Relaxed structures from a DFT study of interstitial Ni at the threading edge (a-type) dislocation in SiC (P63mc)

They can include metastable forms and reference structures, such as a clean host or a free molecule. Learned potentials proposed many of the starting structures, and made any amorphous part.

The defect in the dipole's cell (C240NiSi240), relaxed in r2SCAN:
481
Lattice="13.9724 -16.1839 0.0157 16.7774 16.1839 -0.0009 0 0 10.0766" pbc="T T T"
Si 21.332 -8.538 0.014
Si 16.621 -5.834 0.011
Si 19.747 -5.741 0.02
Si 22.883 -5.734 0.015
Si 3.006 -3.273 0.004
Si 8.899 -3.33 0.009
Si 11.847 -3.196 0.012
Si 14.89 -3.143 0.016
Si 18.026 -3.046 0.026
Si 24.571 -3.045 0.015
Si 21.301 -2.906 0.038
Si 9.939 -0.521 0.01
Si 12.952 -0.443 0.014
Si 16.007 -0.384 0.031
Si 23.359 -0.271 0.027
Si 4.053 2.111 0.01
Si 7.647 2.101 0.025
Si 10.845 2.245 0.009
Si 13.927 2.311 0.01
Si 16.924 2.384 0.007
Si 9.008 4.916 0.005
Si 12.127 4.999 0.005
Si 15.181 5.048 0.004
Si 10.474 7.692 0
Si 4.803 -0.775 0.076
Si 7.107 -0.802 0.111
Si 19.172 -0.257 0.113
C 5.955 -3.476 1.848
C 22.646 2.525 1.819
C 19.732 2.578 1.831
C 14.855 -13.964 1.895
C 13.504 -11.271 1.893
C 16.632 -11.312 1.907
C 10.444 -11.237 1.879
C 9.003 -8.589 1.877
C 12.042 -8.599 1.889
C 15.118 -8.586 1.9
C 18.23 -8.569 1.909
C 21.332 -8.54 1.912
C 7.482 -6.01 1.873
C 10.502 -5.96 1.886
C 13.528 -5.902 1.898
C 16.613 -5.844 1.905
C 22.901 -5.759 1.909
C 19.743 -5.745 1.918
C 8.901 -3.362 1.885
C 3.021 -3.268 1.885
C 11.845 -3.221 1.9
C 14.877 -3.162 1.909
C 24.609 -3.068 1.907
C 18.005 -3.05 1.923
C 21.338 -3.027 1.936
C 7.286 -0.757 1.938
C 4.673 -0.685 1.925
C 1.84 -0.493 1.872
C 10.023 -0.541 1.889
C 12.957 -0.452 1.899
C 15.961 -0.388 1.914
C 26.567 -0.404 1.888
C 29.605 -0.442 1.892
C 23.568 -0.208 1.894
C 4.113 2.096 1.896
C 7.507 2.06 1.907
C 10.774 2.217 1.899
C 13.876 2.301 1.895
C 25.536 2.343 1.863
C 28.534 2.257 1.883
C 16.844 2.41 1.881
C 5.821 4.817 1.895
C 8.977 4.889 1.905
C 12.102 4.976 1.897
C 15.154 5.041 1.889
C 24.208 5.04 1.863
C 18.154 5.106 1.873
C 21.186 5.138 1.867
C 22.725 7.648 1.87
C 10.47 7.672 1.896
C 13.561 7.701 1.89
C 16.61 7.716 1.882
C 19.65 7.69 1.874
C 21.198 10.213 1.871
C 18.176 10.327 1.881
C 12.054 10.39 1.889
C 15.138 10.376 1.885
C 16.818 13.03 1.885
C 13.766 13.063 1.886
C 18.946 -0.124 1.986
Ni 21.917 -1.158 2.372
Si 13.225 -14.858 2.52
Si 11.931 -12.156 2.517
Si 15.025 -12.182 2.52
Si 10.507 -9.483 2.518
Si 13.569 -9.491 2.523
Si 16.671 -9.494 2.527
Si 19.789 -9.507 2.528
Si 9 -6.857 2.52
Si 5.947 -6.82 2.517
Si 12.029 -6.834 2.524
Si 15.092 -6.784 2.528
Si 18.208 -6.719 2.531
Si 21.323 -6.676 2.532
Si 4.447 -4.253 2.513
Si 7.451 -4.295 2.514
Si 10.416 -4.21 2.523
Si 13.404 -4.117 2.53
Si 16.5 -4.035 2.536
Si 26.132 -4.002 2.53
Si 19.719 -3.864 2.543
Si 22.939 -3.915 2.542
Si 5.971 -1.777 2.51
Si 8.719 -1.617 2.524
Si 3.19 -1.508 2.531
Si 11.558 -1.435 2.527
Si 14.538 -1.373 2.534
Si 24.934 -1.285 2.523
Si 28.022 -1.344 2.523
Si 5.726 0.967 2.469
Si 9.283 1.182 2.509
Si 2.38 1.254 2.502
Si 12.433 1.323 2.523
Si 15.465 1.393 2.53
Si 26.949 1.366 2.512
Si 23.994 1.493 2.494
Si 18.379 1.569 2.525
Si 21.183 1.757 2.498
Si 4.214 3.914 2.501
Si 7.421 3.897 2.503
Si 10.591 4.021 2.516
Si 13.678 4.091 2.522
Si 25.671 4.093 2.507
Si 16.691 4.167 2.522
Si 22.672 4.245 2.506
Si 19.683 4.29 2.509
Si 8.928 6.726 2.519
Si 12.034 6.779 2.52
Si 15.097 6.812 2.521
Si 18.127 6.841 2.517
Si 21.182 6.849 2.515
Si 24.238 6.77 2.511
Si 19.664 9.413 2.518
Si 10.477 9.495 2.517
Si 13.584 9.487 2.518
Si 16.639 9.47 2.518
Si 15.257 12.147 2.516
Si 18.267 12.076 2.519
Si 17.071 14.805 2.513
Si 17.619 -1.265 2.561
Si 20.668 -0.142 4.026
C 5.951 -1.866 4.327
C 22.02 -1.289 4.339
C 21.119 1.657 4.32
C 13.269 -14.865 4.42
C 11.947 -12.167 4.413
C 15.04 -12.186 4.421
C 10.508 -9.5 4.409
C 13.574 -9.5 4.419
C 16.677 -9.494 4.429
C 19.791 -9.519 4.437
C 8.999 -6.874 4.403
C 5.943 -6.833 4.397
C 12.024 -6.85 4.415
C 15.085 -6.795 4.428
C 18.211 -6.715 4.439
C 21.325 -6.683 4.442
C 4.441 -4.283 4.385
C 7.451 -4.328 4.39
C 10.408 -4.239 4.406
C 13.378 -4.137 4.424
C 16.474 -4.054 4.44
C 26.171 -4.021 4.432
C 8.74 -1.695 4.403
C 3.233 -1.53 4.405
C 11.505 -1.465 4.421
C 14.454 -1.401 4.428
C 28.082 -1.36 4.418
C 17.457 -1.309 4.443
C 25.032 -1.319 4.412
C 5.663 1.051 4.416
C 9.252 1.179 4.426
C 2.415 1.258 4.414
C 12.371 1.31 4.427
C 26.988 1.349 4.408
C 15.393 1.371 4.43
C 23.993 1.428 4.385
C 18.283 1.579 4.426
C 4.216 3.923 4.411
C 7.41 3.87 4.418
C 10.575 4.009 4.42
C 13.656 4.074 4.422
C 25.67 4.064 4.402
C 16.666 4.158 4.418
C 22.665 4.198 4.384
C 19.664 4.271 4.389
C 8.921 6.712 4.422
C 12.03 6.765 4.42
C 15.092 6.802 4.415
C 18.122 6.831 4.401
C 21.179 6.833 4.392
C 24.235 6.753 4.397
C 19.662 9.399 4.396
C 10.489 9.476 4.424
C 13.596 9.475 4.416
C 16.646 9.461 4.406
C 15.287 12.134 4.408
C 18.287 12.064 4.398
C 17.124 14.787 4.408
C 22.997 -3.971 4.452
C 19.72 -3.821 4.451
Si 14.883 -13.97 5.043
Si 10.447 -11.259 5.036
Si 13.514 -11.281 5.04
Si 16.638 -11.315 5.04
Si 8.999 -8.605 5.037
Si 12.041 -8.614 5.041
Si 15.117 -8.595 5.044
Si 18.235 -8.571 5.048
Si 7.477 -6.031 5.039
Si 10.493 -5.98 5.042
Si 13.515 -5.917 5.046
Si 5.95 -3.522 5.045
Si 8.889 -3.419 5.048
Si 3.046 -3.284 5.033
Si 11.812 -3.241 5.046
Si 24.662 -3.088 5.048
Si 21.453 -2.974 5.036
Si 4.786 -0.703 5.001
Si 29.668 -0.453 5.049
Si 26.629 -0.424 5.038
Si 23.585 -0.346 4.984
Si 7.496 2.019 5.041
Si 4.111 2.11 5.021
Si 10.742 2.21 5.044
Si 28.561 2.243 5.039
Si 25.537 2.294 5.032
Si 22.617 2.452 5.01
Si 19.695 2.554 5.034
Si 5.819 4.807 5.032
Si 8.966 4.868 5.031
Si 12.088 4.963 5.04
Si 15.136 5.031 5.045
Si 24.202 5.017 5.029
Si 18.142 5.098 5.039
Si 21.179 5.111 5.024
Si 22.719 7.634 5.034
Si 10.47 7.658 5.037
Si 13.562 7.691 5.039
Si 16.61 7.709 5.038
Si 19.649 7.678 5.034
Si 21.196 10.197 5.037
Si 18.187 10.319 5.034
Si 12.07 10.377 5.037
Si 15.153 10.368 5.036
Si 16.853 13.02 5.034
Si 13.807 13.055 5.031
Si 21.33 -8.547 5.05
Si 16.603 -5.856 5.052
Si 22.915 -5.776 5.054
Si 19.755 -5.73 5.051
Si 14.834 -3.177 5.051
Si 17.962 -3.059 5.065
Si 7.256 -1.014 5.096
Si 9.946 -0.56 5.067
Si 1.917 -0.504 5.054
Si 12.874 -0.471 5.056
Si 15.844 -0.41 5.063
Si 18.688 -0.136 5.086
Si 13.828 2.283 5.052
Si 16.78 2.401 5.069
C 14.871 -13.966 6.938
C 13.507 -11.269 6.929
C 16.63 -11.306 6.935
C 10.443 -11.245 6.921
C 9.005 -8.579 6.917
C 12.04 -8.595 6.927
C 15.116 -8.585 6.938
C 18.234 -8.573 6.947
C 21.332 -8.545 6.95
C 7.483 -5.999 6.913
C 10.492 -5.946 6.924
C 13.518 -5.897 6.936
C 16.61 -5.848 6.949
C 5.95 -3.499 6.906
C 3.039 -3.281 6.902
C 8.866 -3.349 6.914
C 11.808 -3.217 6.93
C 14.851 -3.164 6.942
C 24.603 -3.061 6.948
C 21.316 -2.854 6.948
C 5.128 -0.784 6.875
C 6.765 -0.807 6.89
C 2.038 -0.509 6.936
C 9.794 -0.546 6.945
C 12.851 -0.462 6.942
C 26.612 -0.417 6.928
C 29.686 -0.449 6.936
C 18.865 -0.301 6.946
C 23.553 -0.338 6.881
C 4.11 2.115 6.925
C 7.581 2.092 6.938
C 10.787 2.232 6.94
C 28.549 2.25 6.927
C 13.864 2.296 6.943
C 25.526 2.304 6.915
C 22.623 2.534 6.871
C 19.743 2.57 6.895
C 5.83 4.799 6.934
C 8.991 4.903 6.927
C 12.105 4.986 6.932
C 15.159 5.033 6.932
C 18.158 5.113 6.915
C 24.206 5.053 6.905
C 21.182 5.17 6.89
C 10.468 7.684 6.933
C 13.565 7.705 6.93
C 16.613 7.724 6.92
C 19.647 7.707 6.909
C 22.724 7.669 6.909
C 21.195 10.221 6.909
C 18.182 10.335 6.914
C 12.054 10.398 6.931
C 15.146 10.384 6.923
C 16.848 13.032 6.917
C 13.783 13.067 6.921
C 19.749 -5.736 6.952
C 22.881 -5.736 6.956
C 17.989 -3.069 6.96
C 15.879 -0.406 6.952
C 16.85 2.361 6.953
Si 4.576 -2.493 7.544
Si 25.167 0.54 7.547
Si 22.322 0.834 7.522
Si 24.131 3.321 7.535
Si 21.194 3.475 7.535
Si 16.525 -13.108 7.567
Si 13.363 -13.046 7.562
Si 11.994 -10.366 7.559
Si 15.085 -10.387 7.563
Si 18.229 -10.428 7.568
Si 8.966 -10.314 7.554
Si 7.489 -7.713 7.557
Si 10.522 -7.702 7.56
Si 13.567 -7.688 7.564
Si 16.661 -7.668 7.569
Si 19.776 -7.607 7.571
Si 22.875 -7.586 7.576
Si 5.955 -5.182 7.561
Si 8.96 -5.094 7.566
Si 11.964 -5.002 7.564
Si 15.019 -4.963 7.569
Si 18.129 -4.883 7.574
Si 24.489 -4.862 7.571
Si 21.311 -4.768 7.571
Si 7.337 -2.544 7.568
Si 10.24 -2.327 7.566
Si 13.247 -2.252 7.568
Si 16.314 -2.193 7.577
Si 26.259 -2.19 7.565
Si 19.486 -2.051 7.577
Si 23.073 -2.077 7.569
Si 3.756 0.342 7.565
Si 8.081 0.339 7.588
Si 0.565 0.448 7.557
Si 11.221 0.455 7.575
Si 14.275 0.516 7.58
Si 28.218 0.483 7.564
Si 17.273 0.589 7.611
Si 20.09 0.877 7.554
Si 5.839 2.929 7.57
Si 9.121 3.095 7.562
Si 12.271 3.195 7.567
Si 27.081 3.176 7.554
Si 15.31 3.258 7.578
Si 18.245 3.382 7.559
Si 7.387 5.778 7.556
Si 10.518 5.864 7.559
Si 13.61 5.92 7.562
Si 16.639 5.973 7.56
Si 19.658 5.991 7.553
Si 22.716 5.956 7.55
Si 21.188 8.51 7.554
Si 12.019 8.599 7.558
Si 15.096 8.614 7.557
Si 18.141 8.592 7.554
Si 19.727 11.159 7.554
Si 13.634 11.288 7.554
Si 16.703 11.264 7.554
Si 18.423 13.902 7.553
Si 15.383 13.962 7.551
C 8.959 -10.304 9.435
C 7.493 -7.696 9.437
C 10.525 -7.691 9.448
C 5.96 -5.152 9.432
C 8.978 -5.076 9.448
C 4.52 -2.479 9.427
C 7.396 -2.502 9.435
C 3.567 0.37 9.433
C 8.279 0.378 9.444
C 25.049 0.561 9.442
C 20.411 0.885 9.443
C 22.046 0.861 9.418
C 27.049 3.193 9.438
C 24.109 3.333 9.405
C 18.29 3.39 9.424
C 21.202 3.529 9.401
C 16.653 5.979 9.444
C 19.662 6.011 9.432
C 22.722 5.976 9.427
C 21.194 8.523 9.436
C 15.095 8.621 9.45
C 18.138 8.601 9.442
C 19.713 11.165 9.443
C 16.686 11.274 9.447
C 18.373 13.915 9.444
C 15.334 13.971 9.446
C 14.44 -15.722 9.455
C 16.497 -13.099 9.47
C 13.328 -13.034 9.456
C 11.983 -10.355 9.451
C 15.076 -10.379 9.464
C 18.229 -10.429 9.474
C 13.57 -7.675 9.461
C 16.665 -7.66 9.47
C 19.774 -7.599 9.477
C 22.876 -7.581 9.477
C 11.982 -4.984 9.459
C 15.038 -4.946 9.468
C 18.144 -4.869 9.479
C 24.474 -4.852 9.471
C 21.309 -4.773 9.479
C 10.293 -2.302 9.455
C 13.302 -2.234 9.465
C 16.374 -2.177 9.479
C 26.21 -2.18 9.465
C 19.564 -2.052 9.509
C 23.02 -2.069 9.486
C 11.335 0.479 9.456
C 14.379 0.536 9.468
C 28.136 0.495 9.454
C 17.437 0.612 9.496
C 5.844 2.888 9.468
C 9.155 3.112 9.469
C 12.314 3.212 9.464
C 15.356 3.277 9.459
C 7.389 5.779 9.463
C 10.53 5.875 9.462
C 13.625 5.932 9.456
C 12.017 8.609 9.456
C 13.616 11.297 9.45
Si 22.583 2.544 10.032
Si 19.813 2.571 10.046
Si 14.822 -13.959 10.082
Si 13.489 -11.26 10.08
Si 16.615 -11.301 10.086
Si 10.428 -11.231 10.072
Si 9 -8.569 10.075
Si 12.038 -8.585 10.079
Si 15.114 -8.576 10.084
Si 18.233 -8.57 10.088
Si 7.484 -5.976 10.078
Si 10.502 -5.936 10.081
Si 13.531 -5.882 10.084
Si 5.951 -3.435 10.063
Si 1.907 -0.496 10.066
Si 26.514 -0.4 10.081
Si 29.603 -0.438 10.083
Si 25.481 2.327 10.061
Si 28.502 2.26 10.075
Si 5.83 4.798 10.072
Si 18.181 5.12 10.072
Si 24.195 5.058 10.062
Si 21.188 5.193 10.071
Si 13.568 7.716 10.077
Si 16.617 7.73 10.076
Si 19.651 7.722 10.074
Si 22.729 7.682 10.072
Si 21.2 10.243 10.075
Si 18.171 10.342 10.075
Si 12.044 10.41 10.073
Si 15.134 10.394 10.074
Si 16.811 13.045 10.075
Si 13.746 13.08 10.072

The defect in the dipole's cell (C240NiSi240), relaxed in r2SCAN:
481
Lattice="13.9724 -16.1839 0.0157 16.7774 16.1839 -0.0009 0 0 10.0766" pbc="T T T"
Si 19.752 -5.73 0.012
Si 3.011 -3.271 0.004
Si 8.903 -3.333 0.008
Si 11.85 -3.199 0.009
Si 14.895 -3.141 0.01
Si 18.034 -3.037 0.015
Si 9.943 -0.523 0.008
Si 12.953 -0.443 0.009
Si 16.006 -0.376 0.022
Si 4.049 2.114 0.009
Si 7.646 2.101 0.023
Si 10.845 2.244 0.005
Si 9.007 4.917 0.002
Si 4.809 -0.772 0.075
Si 7.113 -0.802 0.111
Si 19.142 -0.23 0.068
C 5.96 -3.473 1.848
C 19.753 2.602 1.807
C 14.841 -13.962 1.898
C 10.415 -11.259 1.888
C 13.491 -11.274 1.897
C 16.627 -11.305 1.907
C 8.989 -8.607 1.881
C 12.033 -8.609 1.892
C 15.116 -8.584 1.9
C 18.235 -8.553 1.907
C 21.333 -8.531 1.909
C 7.484 -6.012 1.874
C 10.501 -5.969 1.886
C 13.529 -5.904 1.896
C 16.62 -5.833 1.901
C 19.766 -5.706 1.914
C 22.903 -5.749 1.901
C 8.908 -3.367 1.883
C 3.026 -3.264 1.885
C 11.85 -3.225 1.898
C 14.885 -3.159 1.903
C 24.634 -3.082 1.904
C 18.025 -3.028 1.915
C 21.405 -2.904 1.895
C 7.298 -0.76 1.936
C 4.68 -0.679 1.925
C 1.842 -0.49 1.872
C 10.031 -0.544 1.887
C 12.965 -0.453 1.893
C 15.977 -0.382 1.906
C 26.56 -0.414 1.89
C 29.604 -0.442 1.893
C 23.51 -0.328 1.875
C 18.965 -0.079 1.909
C 4.104 2.103 1.895
C 7.501 2.061 1.904
C 10.772 2.216 1.895
C 13.88 2.302 1.888
C 25.448 2.298 1.882
C 28.501 2.25 1.89
C 16.852 2.423 1.873
C 22.466 2.445 1.873
C 5.818 4.823 1.893
C 8.975 4.891 1.902
C 12.101 4.976 1.892
C 15.156 5.043 1.883
C 24.166 5.002 1.876
C 18.162 5.105 1.87
C 21.183 5.149 1.867
C 22.724 7.648 1.873
C 10.47 7.675 1.891
C 13.564 7.699 1.886
C 16.614 7.716 1.879
C 19.652 7.694 1.874
C 21.202 10.215 1.871
C 18.18 10.331 1.88
C 12.063 10.384 1.885
C 15.143 10.376 1.883
C 16.824 13.032 1.884
C 13.776 13.062 1.885
Ni 20.944 1.163 2.399
Si 13.206 -14.857 2.524
Si 11.912 -12.162 2.523
Si 15.015 -12.18 2.522
Si 10.493 -9.498 2.522
Si 13.562 -9.493 2.525
Si 16.67 -9.485 2.526
Si 19.789 -9.5 2.526
Si 8.996 -6.869 2.521
Si 5.949 -6.823 2.519
Si 12.027 -6.84 2.524
Si 15.095 -6.78 2.526
Si 18.216 -6.697 2.528
Si 21.327 -6.668 2.53
Si 4.452 -4.252 2.513
Si 7.455 -4.297 2.514
Si 10.42 -4.217 2.522
Si 13.41 -4.117 2.526
Si 16.51 -4.02 2.531
Si 26.156 -4.014 2.529
Si 22.987 -3.931 2.534
Si 19.727 -3.818 2.542
Si 5.979 -1.773 2.51
Si 8.728 -1.623 2.521
Si 3.195 -1.503 2.531
Si 11.567 -1.438 2.523
Si 14.553 -1.368 2.526
Si 24.967 -1.306 2.523
Si 28.027 -1.346 2.526
Si 17.663 -1.224 2.54
Si 5.711 0.979 2.47
Si 9.281 1.177 2.506
Si 2.37 1.259 2.503
Si 12.438 1.322 2.517
Si 15.479 1.399 2.522
Si 23.85 1.446 2.523
Si 26.904 1.359 2.522
Si 18.417 1.586 2.504
Si 4.208 3.92 2.5
Si 7.418 3.899 2.501
Si 10.591 4.021 2.512
Si 13.682 4.091 2.516
Si 25.629 4.064 2.517
Si 16.699 4.172 2.515
Si 22.611 4.176 2.516
Si 19.704 4.275 2.503
Si 8.928 6.728 2.516
Si 24.22 6.744 2.517
Si 12.037 6.778 2.517
Si 15.102 6.811 2.517
Si 18.134 6.838 2.514
Si 21.183 6.849 2.517
Si 19.668 9.414 2.517
Si 10.487 9.494 2.515
Si 13.594 9.481 2.515
Si 16.646 9.469 2.517
Si 15.268 12.145 2.516
Si 18.274 12.078 2.518
Si 17.074 14.807 2.513
Si 21.948 -1.169 2.562
C 5.957 -1.863 4.326
C 13.263 -14.864 4.423
C 11.941 -12.17 4.418
C 15.036 -12.183 4.423
C 10.504 -9.506 4.414
C 13.573 -9.5 4.421
C 16.678 -9.488 4.428
C 19.792 -9.514 4.435
C 9 -6.878 4.404
C 12.026 -6.854 4.416
C 5.945 -6.834 4.399
C 15.09 -6.792 4.426
C 18.219 -6.705 4.435
C 21.33 -6.679 4.438
C 4.446 -4.281 4.385
C 7.455 -4.329 4.39
C 10.414 -4.244 4.405
C 13.384 -4.138 4.421
C 16.484 -4.046 4.434
C 23.008 -3.974 4.445
C 26.183 -4.027 4.43
C 19.742 -3.802 4.446
C 8.749 -1.702 4.401
C 3.239 -1.525 4.405
C 11.511 -1.467 4.417
C 14.462 -1.4 4.419
C 28.09 -1.361 4.42
C 17.477 -1.299 4.423
C 22.085 -1.308 4.427
C 25.048 -1.325 4.413
Si 20.789 -0.056 4.41
C 5.654 1.06 4.415
C 9.251 1.177 4.423
C 2.41 1.262 4.415
C 12.373 1.309 4.422
C 26.98 1.345 4.415
C 15.397 1.375 4.42
C 23.985 1.409 4.403
C 18.29 1.581 4.409
C 21.152 1.662 4.4
C 4.213 3.929 4.411
C 7.408 3.872 4.415
C 10.574 4.009 4.416
C 13.658 4.075 4.416
C 25.661 4.055 4.411
C 16.669 4.162 4.411
C 22.666 4.206 4.394
C 19.667 4.279 4.382
C 8.922 6.713 4.419
C 12.033 6.765 4.416
C 15.096 6.803 4.411
C 18.124 6.835 4.398
C 21.179 6.836 4.394
C 24.234 6.75 4.403
C 19.666 9.401 4.395
C 10.494 9.474 4.42
C 13.602 9.472 4.412
C 16.652 9.462 4.404
C 15.295 12.134 4.407
C 18.293 12.067 4.398
C 17.129 14.789 4.408
Si 14.878 -13.968 5.045
Si 10.437 -11.265 5.043
Si 13.509 -11.282 5.043
Si 16.635 -11.311 5.04
Si 8.996 -8.609 5.041
Si 12.037 -8.618 5.043
Si 15.116 -8.593 5.044
Si 18.236 -8.567 5.046
Si 21.332 -8.547 5.048
Si 7.479 -6.033 5.04
Si 10.495 -5.985 5.043
Si 13.516 -5.917 5.045
Si 16.606 -5.849 5.048
Si 19.763 -5.726 5.048
Si 5.954 -3.521 5.044
Si 8.895 -3.424 5.048
Si 3.052 -3.281 5.032
Si 11.816 -3.243 5.043
Si 14.839 -3.173 5.046
Si 24.679 -3.094 5.048
Si 4.793 -0.698 5
Si 12.879 -0.471 5.05
Si 15.848 -0.402 5.049
Si 26.642 -0.425 5.044
Si 23.633 -0.347 5.047
Si 7.491 2.017 5.039
Si 4.106 2.115 5.021
Si 10.742 2.208 5.04
Si 28.554 2.242 5.044
Si 13.831 2.284 5.045
Si 25.526 2.287 5.041
Si 22.622 2.471 5.018
Si 19.707 2.563 5.014
Si 5.817 4.809 5.031
Si 8.966 4.866 5.028
Si 12.09 4.961 5.035
Si 15.141 5.031 5.039
Si 24.195 5.015 5.037
Si 18.148 5.1 5.032
Si 21.178 5.113 5.025
Si 22.719 7.632 5.036
Si 10.474 7.655 5.034
Si 13.567 7.688 5.036
Si 16.615 7.709 5.034
Si 19.652 7.68 5.033
Si 21.2 10.198 5.037
Si 18.192 10.321 5.033
Si 12.08 10.372 5.035
Si 15.16 10.367 5.034
Si 16.86 13.022 5.033
Si 13.818 13.053 5.031
Si 22.923 -5.783 5.052
Si 17.967 -3.045 5.056
Si 21.475 -2.991 5.079
Si 7.269 -1.026 5.099
Si 9.952 -0.563 5.064
Si 1.921 -0.501 5.055
Si 29.674 -0.452 5.051
Si 18.676 -0.121 5.096
Si 16.79 2.404 5.055
C 14.866 -13.964 6.939
C 10.435 -11.251 6.929
C 13.501 -11.27 6.933
C 16.626 -11.303 6.936
C 9.002 -8.585 6.921
C 12.037 -8.599 6.93
C 15.114 -8.584 6.938
C 18.234 -8.569 6.945
C 21.332 -8.543 6.947
C 7.484 -6.001 6.914
C 10.493 -5.95 6.924
C 13.519 -5.898 6.935
C 16.612 -5.845 6.945
C 19.753 -5.732 6.948
C 5.954 -3.498 6.905
C 8.869 -3.352 6.914
C 3.043 -3.279 6.902
C 11.81 -3.22 6.927
C 14.853 -3.163 6.937
C 24.614 -3.067 6.942
C 5.132 -0.782 6.874
C 6.77 -0.807 6.889
C 2.041 -0.506 6.937
C 9.796 -0.548 6.942
C 12.85 -0.463 6.937
C 15.874 -0.405 6.937
C 26.615 -0.419 6.933
C 29.689 -0.449 6.938
C 23.572 -0.338 6.914
C 4.106 2.118 6.925
C 7.579 2.093 6.937
C 10.786 2.231 6.936
C 28.541 2.248 6.933
C 13.863 2.297 6.936
C 25.515 2.3 6.928
C 16.848 2.366 6.938
C 22.622 2.533 6.882
C 19.739 2.577 6.883
C 5.828 4.802 6.932
C 8.99 4.904 6.924
C 12.105 4.986 6.928
C 15.159 5.035 6.926
C 24.201 5.045 6.917
C 18.158 5.117 6.908
C 21.18 5.172 6.891
C 10.47 7.683 6.929
C 13.568 7.705 6.926
C 16.615 7.725 6.917
C 19.648 7.709 6.908
C 22.723 7.668 6.911
C 21.198 10.222 6.909
C 18.185 10.337 6.913
C 12.06 10.395 6.928
C 15.151 10.384 6.921
C 16.853 13.033 6.916
C 13.789 13.065 6.92
C 22.886 -5.736 6.952
C 17.99 -3.066 6.95
C 21.324 -2.869 6.963
C 18.842 -0.294 6.957
Si 4.581 -2.492 7.544
Si 22.317 0.834 7.524
Si 20.081 0.887 7.54
Si 21.189 3.476 7.535
Si 16.521 -13.106 7.568
Si 13.355 -13.047 7.566
Si 11.985 -10.37 7.564
Si 15.079 -10.387 7.565
Si 18.226 -10.425 7.567
Si 8.957 -10.321 7.563
Si 7.487 -7.716 7.56
Si 10.517 -7.707 7.563
Si 13.563 -7.69 7.564
Si 16.659 -7.666 7.567
Si 19.776 -7.604 7.568
Si 22.878 -7.588 7.571
Si 5.957 -5.183 7.561
Si 8.961 -5.098 7.566
Si 11.964 -5.005 7.563
Si 15.019 -4.962 7.565
Si 18.13 -4.879 7.568
Si 24.497 -4.867 7.566
Si 21.314 -4.771 7.574
Si 7.342 -2.546 7.569
Si 10.242 -2.329 7.564
Si 13.248 -2.253 7.564
Si 16.314 -2.187 7.569
Si 26.269 -2.192 7.564
Si 23.091 -2.084 7.565
Si 19.476 -2.044 7.574
Si 3.759 0.344 7.565
Si 8.084 0.339 7.586
Si 0.567 0.449 7.558
Si 11.222 0.454 7.571
Si 14.273 0.517 7.572
Si 25.174 0.54 7.567
Si 28.22 0.481 7.567
Si 17.257 0.6 7.602
Si 5.837 2.931 7.569
Si 9.12 3.094 7.559
Si 12.271 3.194 7.562
Si 27.068 3.171 7.565
Si 15.31 3.26 7.569
Si 24.116 3.313 7.561
Si 18.244 3.385 7.55
Si 7.386 5.778 7.554
Si 10.519 5.862 7.555
Si 13.612 5.918 7.558
Si 16.641 5.973 7.556
Si 19.658 5.992 7.553
Si 22.711 5.953 7.556
Si 21.189 8.509 7.555
Si 12.024 8.596 7.554
Si 15.1 8.612 7.555
Si 18.144 8.593 7.553
Si 19.73 11.16 7.553
Si 13.641 11.285 7.552
Si 16.708 11.264 7.552
Si 18.428 13.904 7.553
Si 15.389 13.962 7.551
C 8.942 -10.317 9.445
C 7.49 -7.698 9.439
C 5.962 -5.151 9.432
C 8.979 -5.079 9.448
C 4.524 -2.476 9.427
C 7.401 -2.503 9.434
C 3.57 0.373 9.433
C 8.282 0.38 9.442
C 22.033 0.84 9.416
C 20.401 0.89 9.42
C 24.074 3.311 9.437
C 18.285 3.394 9.412
C 21.195 3.53 9.392
C 16.653 5.981 9.44
C 19.661 6.013 9.43
C 22.716 5.974 9.431
C 21.194 8.524 9.436
C 15.097 8.621 9.447
C 18.139 8.603 9.441
C 19.716 11.167 9.443
C 13.621 11.295 9.448
C 16.69 11.275 9.446
C 18.377 13.917 9.444
C 15.339 13.97 9.446
C 14.44 -15.722 9.457
C 16.49 -13.096 9.471
C 13.315 -13.038 9.461
C 11.97 -10.362 9.456
C 15.068 -10.379 9.466
C 18.226 -10.424 9.474
C 10.518 -7.699 9.451
C 13.565 -7.678 9.461
C 16.663 -7.657 9.469
C 19.775 -7.591 9.475
C 22.878 -7.579 9.474
C 11.981 -4.988 9.458
C 15.039 -4.946 9.464
C 18.147 -4.863 9.473
C 24.482 -4.858 9.467
C 21.316 -4.766 9.478
C 10.296 -2.304 9.453
C 13.305 -2.236 9.461
C 16.379 -2.174 9.472
C 26.217 -2.186 9.464
C 23.037 -2.086 9.467
C 19.57 -2.046 9.495
C 11.336 0.478 9.452
C 14.376 0.536 9.46
C 25.042 0.547 9.454
C 28.134 0.489 9.457
C 17.419 0.623 9.47
C 5.84 2.892 9.466
C 9.153 3.113 9.466
C 12.313 3.212 9.459
C 27.025 3.18 9.452
C 15.354 3.279 9.45
C 7.387 5.783 9.461
C 10.529 5.876 9.459
C 13.625 5.931 9.451
C 12.02 8.606 9.452
Si 14.814 -13.958 10.084
Si 13.479 -11.263 10.083
Si 16.609 -11.298 10.086
Si 10.41 -11.242 10.081
Si 8.991 -8.579 10.079
Si 12.03 -8.591 10.082
Si 15.109 -8.576 10.083
Si 18.232 -8.563 10.085
Si 21.332 -8.534 10.087
Si 7.484 -5.979 10.079
Si 10.501 -5.942 10.081
Si 13.53 -5.884 10.082
Si 16.622 -5.829 10.083
Si 22.887 -5.734 10.079
Si 5.955 -3.435 10.063
Si 24.586 -3.053 10.081
Si 21.323 -2.897 10.068
Si 1.91 -0.494 10.066
Si 26.514 -0.404 10.08
Si 29.604 -0.439 10.084
Si 23.362 -0.292 10.073
Si 13.928 2.312 10.08
Si 25.448 2.312 10.081
Si 28.485 2.256 10.081
Si 16.925 2.391 10.076
Si 22.528 2.519 10.082
Si 19.813 2.577 10.052
Si 5.827 4.802 10.071
Si 12.128 4.998 10.077
Si 15.183 5.048 10.075
Si 24.173 5.041 10.078
Si 18.183 5.118 10.071
Si 21.183 5.189 10.075
Si 10.477 7.691 10.072
Si 13.572 7.714 10.073
Si 16.62 7.729 10.073
Si 19.652 7.722 10.075
Si 22.726 7.679 10.075
Si 21.203 10.243 10.075
Si 18.175 10.342 10.074
Si 12.052 10.404 10.069
Si 15.14 10.391 10.072
Si 16.817 13.045 10.074
Si 13.755 13.077 10.071
